crystal; system; theory; remark; (+2/+1) charge transition level above the VBM of amorphous InGaZn4O7 [eV]; trap level (+2/+1) below EC of a-InGaZn4O7 [eV]; (+2/+1) charge transition level above the VBM of amorphous HfO2 [eV]; trap level (+2/+1) below EC of a-HfO2 [eV]
Si on Hf's site near the interface of amorphous HfO2 on amorphous InGaZn4O7; 2.5 Å into the amorphous HfO2 from interface 1, at a site bonded to 7 O; hybrid DFT (HSE06); "one site in one model; a metastable level; includes a wider rearrangement of the stack; involves a charge at which the stack's own anions bond to each other; not converged with the cell's size; this method missed its lab check"; 1.88; 0.59; 1.66; 3.90